{"compound": "TiN (100), bare", "system": "reaction [C4H9O3P]H* + MoO2Cl2 → [C4H9O3P]MoOCl2(OH)* at a full inhibitor layer of butylphosphonic acid (bound by BuPO3H2 → PC4H10O3* + ½ H2; 5.6 per nm²), 10 Pa gas pressure, 1.78 nm² cell", "method": "transition-state theory on r²SCAN+rVV10", "remark": "not checked against measurements; a higher saddle may lie on the way; with estimated vibrations", "Arrhenius activation energy of the reaction from the adsorbed state (400 °C) [eV]": 2.29, "log10 of the prefactor of the reaction from the adsorbed state in s⁻¹ (400 °C)": 10.5, "log10 of the rate constant of the reaction from the adsorbed state in s⁻¹ (400 °C)": -6.6, "log10 of the reverse rate constant in s⁻¹ (400 °C)": 12.4, "log10 of the forward rate per site in s⁻¹, ignoring the reverse reaction (400 °C)": -16.0}
{"compound": "W(N(CH3)2) adsorbed on Si-terminated tetragonal WSi2(112)", "method": "optB88-vdW//rev-vdW-DF2", "remark": "the same calculation in rev-vdW-DF2 missed its lab check", "formation energy (against W(s), CH4(g), NH3(g) and H2(g)) [eV]": 1.32}
{"compound": "metal-ferroelectric-metal stack of (001)-oriented P4mm PbZr0.5Ti0.5O3 and Al(001) electrodes at zero bias", "system": "17 cation planes thick, ending in PbO, ordered alloy, fcc Al strained to fit the film, abrupt single-domain model, at the interface that the polarization points away from", "method": "r²SCAN+rVV10", "remark": "not checked against measurements; an electrode reconstructed", "areal density of contacts from the film's O to the electrode's Al [per nm²]": 6.3, "shortest length of contacts from the film's O to the electrode's Al [Å]": 1.72, "mean length of contacts from the film's O to the electrode's Al [Å]": 1.73, "areal density of contacts from the film's Pb to the electrode's Al [per nm²]": 6.3, "shortest length of contacts from the film's Pb to the electrode's Al [Å]": 3.17, "mean length of contacts from the film's Pb to the electrode's Al [Å]": 3.17}
{"compound": "monoclinic Hf0.5Zr0.5O2, space group P21/c, with Ge substituted on 6.25% of the cation sublattice", "system": "ε_xx = ε_yy = +3% referred to the polar phase's (111) plane, this phase's own lowest-energy orientation, one SQS realization, Hf15Zr15Ge2O64", "method": "DFT-r2SCAN", "remark": "not checked against measurements", "calculated band gap (counting any defect levels) [eV]": 4.1}
{"compound": "wurtzite CoO(0001) with 5.7 bridging OH per nm² (a model of cobalt's native oxide) versus amorphous Si3N4 with 4.3 NH2 and 4.3 NH per nm²", "system": "initial uptake of MoF6 with no inhibitor, precursor partial pressure 10 Pa", "method": "transition-state theory on r²SCAN+rVV10 (no better than guessing on published processes)", "remark": "this method missed its lab check on sticking probabilities; first steps on ideal surfaces, not a film's selectivity; one patch of a glass that a learned potential made; the slab has a lower form; this approach missed its lab check on selectivity; uptake on oxidised Co may be too high", "log10 of the uptake rate on oxidised Co over that on Si3N4 (250 °C)": 0.2, "log10 of the uptake rate on oxidised Co over that on Si3N4 (400 °C)": 1.0, "log10 of the uptake rate on oxidised Co over that on Si3N4 (550 °C)": 1.7}
{"compound": "polar dissociation of an isolated Si2H5Cl molecule to SiH3SiHCl⁺ and H⁻ by electron impact", "system": "parent molecule: chlorodisilane", "method": "ωB97M-V//ωB97X-D3(BJ)", "remark": "not checked against measurements", "thermochemical threshold energy at 0 K [eV]": 10.27}
{"compound": "the reaction SiCl2F* → SiClF* + Cl* on Si-terminated CoSi2(111)", "method": "rev-vdW-DF2", "Si-Cl distance in the transition state (breaking bond) [Å]": 2.90, "magnitude of the transition state's imaginary frequency (rigid slab) [cm-1]": 62, "net Bader charge on the adsorbate in the transition state [e]": -0.51, "zero-point correction to the forward barrier [eV]": -0.02}
{"compound": "amorphous In-Ga-Zn oxide (In:Ga:Zn = 3:1:1)", "system": "O atom (bonded to 4 In; 3.17 Å from the defect) at an O vacancy (charge 0; the missing O was bonded to 2 In, 1 Ga and 1 Zn; nearest metals In at 1.4 Å, Ga at 1.7 Å, Zn at 2.5 Å, In at 2.5 Å and In at 3.7 Å)", "method": "DFT-r2SCAN", "remark": "such values missed their lab check; a learned potential made the glass", "quadrupole coupling C_Q of ¹⁷O [MHz]": 5.23, "field-gradient asymmetry η": 0.28}
{"compound": "the gas-phase abstraction TaI5 + SiH3 → TaI4 + SiH3I", "method": "ωB97X-D3(BJ)", "Hirshfeld charge on the Ta in the first product [e]": 0.28, "Si-I distance (new bond in the second product) [Å]": 2.42, "Si-I Mayer bond order (new bond in the second product)": 1.14, "Hirshfeld charge on the Si in the second product [e]": 0.28}
{"compound": "Si_Ni substitutional defect at the Σ5 (210)[001] symmetric tilt GB in NiSi2 (fluorite)", "system": "interface area per antisite atom A = 1.30 nm²", "method": "DFT-PBEsol", "remark": "not checked against measurements; the fracture surfaces are metastable; the cut leaves faces that lie above the crystal's plain ones", "Rice-Wang change in the work of separation per antisite atom (negative if embrittling) (antisite atom at its most stable site on either fracture surface) [eV]": -0.88}
{"compound": "Ru(0001) with 4.0 Cl per nm² on its terrace", "system": "etch step *RuO2 + *Cl → RuO2Cl(g) (the Ru is an adatom, and takes Cl from the terrace), 1.01 nm² cell", "method": "transition-state theory on RPBE//r²SCAN+rVV10", "remark": "not checked against measurements; a higher saddle may lie on the way; the products lie above the transition state", "log10 of the rate constant of crossing the barrier in s⁻¹ (25 °C)": 5.7, "log10 of the rate constant of crossing the barrier in s⁻¹ (250 °C)": 8.8, "log10 of the rate constant of crossing the barrier in s⁻¹ (600 °C)": 10.5}
{"compound": "surface reaction NH2(ads) → NH(ads) + H(ads) on the Mo/N-terminated (001) plane of β-Mo2N", "method": "rev-vdW-DF2", "remark": "not checked against measurements", "reaction energy (each species adsorbed separately) [eV]": -0.28}
{"compound": "3C-SiC", "space_group": "F-43m", "system": "Sr dopant on a C site, charge state +4, free-carrier scattering neglected", "method": "r²SCAN + T-matrix and Boltzmann transport", "remark": "this method missed its lab check on dopants that give free carriers; the defect's scattering is probably a little low; rough, as an atom is too loosely held to be harmonic", "lattice thermal conductivity at 300 K (1e17 defects/cm³) [W/(m K)]": 498, "lattice thermal conductivity at 300 K (1e18 defects/cm³) [W/(m K)]": 476, "lattice thermal conductivity at 300 K (1e19 defects/cm³) [W/(m K)]": 379, "lattice thermal conductivity at 300 K (1e20 defects/cm³) [W/(m K)]": 159}
{"compound": "CH3Cl(ads) → CH3(ads) + Cl(ads) on Si-terminated IrSi(011) (axes b < a < c)", "method": "optB88-vdW//rev-vdW-DF2", "remark": "not checked against measurements", "reaction energy (each species adsorbed separately) [eV]": -1.98}
{"compound": "YPd2Ge", "space_group": "Pnma", "system": "r2SCAN-relaxed structure, c < b < a", "method": "r²SCAN + Boltzmann transport with a constant relaxation time", "remark": "this method missed its lab check on Hall coefficients for a constant mean free path; so anisotropic that a polycrystal's value can lie far from the mean", "ordinary weak-field Hall coefficient at 295 K (negative if electron-like) (field along a) [×10⁻¹⁰ m³/C]": -12.4, "ordinary weak-field Hall coefficient at 295 K (negative if electron-like) (field along b) [×10⁻¹⁰ m³/C]": 3.01, "ordinary weak-field Hall coefficient at 295 K (negative if electron-like) (field along c) [×10⁻¹⁰ m³/C]": -9.48, "ordinary weak-field Hall coefficient at 295 K (negative if electron-like) (averaged over directions) [×10⁻¹⁰ m³/C]": -6.29}
{"compound": "amorphous In-Ga-Zn-O (In:Ga:Zn = 4:2:3)", "system": "O atom (neighbours In at 2.01 Å (which has 5 O), In at 2.12 Å (6 O), In at 2.20 Å (5 O); 2.64 Å from the defect) at an O vacancy holding one H (charge -1; as H on metal; the missing O was bonded to 2 In and 1 Ga; nearest metals In at 1.9 Å, In at 2.1 Å, Ga at 2.9 Å, In at 3.1 Å and Ga at 3.2 Å)", "method": "DFT-r2SCAN", "remark": "such values missed their lab check; a learned potential made the glass; it may ionize in a larger cell; metals trap two of the electrons, and in HSE06 such forms are almost never as stable as charge +1; includes a lasting rearrangement of the glass", "quadrupole coupling C_Q of ¹⁷O [MHz]": 5.49, "field-gradient asymmetry η": 0.52}
{"compound": "amorphous Si3N4 with surface densities of 4.3 NH2 and 4.3 NH per nm²", "system": "reaction [C2F3O2]* + Hf(NMe2)4 → NMe2* + [C2F3O2]Hf(NMe2)3 (Hf(NMe2)4 = tetrakis(dimethylamido)hafnium) at a full inhibitor layer of CF3COOH (bound by CF3COOH + NH2* → C2O2F3* + NH3; 3.4 per nm²), 10 Pa gas pressure, 1.16 nm² cell", "method": "transition-state theory on ωB97M-V//r²SCAN+rVV10", "remark": "not checked against measurements; an unconfirmed saddle; its edge-sharing tetrahedra may be unusually reactive; one patch of a glass that a learned potential made; the slab has a lower form; with estimated vibrations", "log10 of the rate constant of the reaction from the adsorbed state in s⁻¹ (250 °C)": -16.5}
{"compound": "reaction of GeH3-OH with HCl in water that breaks the Ge-O bond", "system": "extra explicit H2O: 3, etchant: 1 mol/L, preassociated, mechanism: associative", "method": "DLPNO-CCSD(T)/CBS//B3LYP-D4 plus ωB97M-V/SMD solvation", "remark": "this method missed its lab check", "Gibbs energy barrier at 25 °C (largest rise from the reactants or any minimum reached first) [kJ/mol]": 32.1, "log10 of the Eyring rate per bond in s⁻¹ (25 °C, 1 mol/L of preassociated etchant)": 7.2}
{"compound": "one Sn atom on a free-standing 1H-WS2 monolayer with a top-bottom S vacancy pair at the closest possible separation", "system": "as adsorbed", "method": "r²SCAN+rVV10", "Bader charge of Sn [e]": 0.53, "Hirshfeld moment of Sn [μB]": 0.00, "net spin moment [μB]": 0, "shortest Sn-W distance [Å]": 2.96}
{"compound": "tetragonal ZrO2", "system": "interstitial Na atom, optimal growth conditions for doping, Na at -0.18 eV on a chemical-potential scale where the pure element is 0", "method": "r²SCAN with HSE06 band edges", "remark": "a lower state may be missing; not checked against measurements", "formation energy with Fermi level at valence band top (charge +1) [eV]": -1.56, "formation energy with Fermi level in mid gap [eV]": 1.30}
{"compound": "body-centered cubic V", "method": "DFT-r2SCAN", "remark": "not checked against measurements", "product ρλ of resistivity and mean free path (constant mean free path) [×10⁻¹⁶ Ω m²]": 3.52}
{"compound": "gaseous ZrCp", "system": "name: (cyclopentadienyl)zirconium", "method": "CCSD(T)//ωB97X-D3(BJ)", "remark": "not checked against measurements; a ground state's spin is unsure", "vertical ionization energy [eV]": 5.43, "adiabatic ionization energy [eV]": 5.44, "vertical electron affinity [eV]": 0.85, "adiabatic electron affinity [eV]": 0.88}
{"compound": "ZnO", "system": "O vacancy paired with an interstitial H atom, M_tot = 0 μ_B at q = +3, M_tot = 1 μ_B at q = +2, metastable state at q = +2", "method": "DD-r²SCAN", "remark": "one charge is never the lowest (negative U); the pair isn't bound at some charges; such barriers missed their lab check, and real ones can be far lower", "classical capture barrier from the configuration-coordinate curves (hole capture at charge +2) [eV]": 0.23}
{"compound": "oxidative addition reaction [Ir(cod)(acac)] + Si2H6 → [Ir(SiH3)2(cod)(acac)] in the gas phase", "system": "acac: acetylacetonate, cod: 1,5-cyclooctadiene", "method": "ωB97M-V//ωB97X-D3(BJ)", "remark": "this method missed its lab check on activation energies", "activation enthalpy at 298 K (from separated reactants, singlet path) [kJ/mol]": 37.4}